1. monoclinic AlFeLa2O6 (C2/m, No. 12), +2% biaxial strain in the (001) plane: r2SCAN meta-GGA (remark: doubtful: two programs disagree under PBEsol) computed band gap 1.52 eV
2. triclinic C14H8Hg2I4S6 (P-1, No. 2), +1.5% biaxial strain in the (001) plane: r²SCAN+D3(BJ) (remark: doubtful) hole mass (harmonic mean over directions) 2.081 m_e
3. monoclinic ReRh3As4 (Pm, No. 6), -2% biaxial strain in the (001) plane: HSEsol computed band gap 0.00 eV
4. trigonal W2TiS8 (P-3m1, No. 164): PBEsol+DMFT largest lasting moment of a d shell in the paramagnet 0.000 μB, largest instantaneous moment of a d shell 1.491 μB